[r2SCAN+U] monoclinic Li₂MnAsO₆ in C2, monoclinic: μ_0M_s = 0.24 T, spin polarization at the Fermi level = 100 %
[r2SCAN] tetragonal intermetallic ScNi₁₅Zn₄ in P4/mmm, tetragonal: μ_0M_s = 0.34 T, spin polarization at the Fermi level = -64 %
[r2SCAN+U] trigonal BaMo(PO₄)₂ in P3̄, trigonal: μ_0M_s = 0.14 T
[r2SCAN] Cs3RhF7 in P4/mbm: μ_0M_s = 0.052 T
[r2SCAN+U] Ni3OF5 in P2/m: μ_0M_s = 0.35 T
[r2SCAN+rVV10] K3Ce3TiSe8 in R-3m: μ_0M_s = 0.074 T, spin polarization at the Fermi level = 89 %
[r2SCAN+rVV10] rhombohedral strontium silver bromide SrAg₄Br₈ in R3̄m, rhombohedral: μ_0M_s = 0.059 T, spin polarization at the Fermi level = -82 %
[r2SCAN] NiPd5 in P-62m: μ_0M_s = 0.36 T, spin polarization at the Fermi level = -67 %
[r2SCAN+U] tetragonal barium nickel oxide Ba₃NiO₅ in I4/mcm, tetragonal: μ_0M_s = 0.30 T, spin polarization at the Fermi level = -100 %
[r2SCAN] Cs2Ba2PuO6 in C2/m: μ_0M_s = 0.091 T
[r2SCAN+U] monoclinic Pb₃V₄O₃F₁₉ in Cc, monoclinic: μ_0M_s = 0.029 T
[r2SCAN] rhombohedral cerium iridium hydride CeIrH₆ in R3̄m, rhombohedral: μ_0M_s = 0.16 T
[r2SCAN+U] monoclinic K₂CeAlSi₄O₁₂ in C2/c, monoclinic: μ_0M_s = 0.038 T
[r2SCAN+rVV10] K2AcPaTe4 in P2/m: μ_0M_s = 0.076 T, spin polarization at the Fermi level = 86 %
[r2SCAN] ScCr2HfS6 in R3: μ_0M_s = 0.42 T, spin polarization at the Fermi level = 100 %
[r2SCAN] trigonal barium aluminum vanadium oxide BaAlV₂O₈ in P3̄m1, trigonal: μ_0M_s = 0.065 T, spin polarization at the Fermi level = -99 %